Computed values

1. TlLuTe2 (R-3m, no. 166): r2SCAN+rVV10 D_calc 7.99 g cm⁻³, E_compound − E_competing phases -50 meV per atom, E_coh 4.14 eV atom⁻¹ [experimental value: density 7.73 g/cm³ (α-NaFeO2 type, X-ray density)]
2. Sr8Bi4H2O (I4/mmm): r2SCAN net spin moment 0.00 μB/atom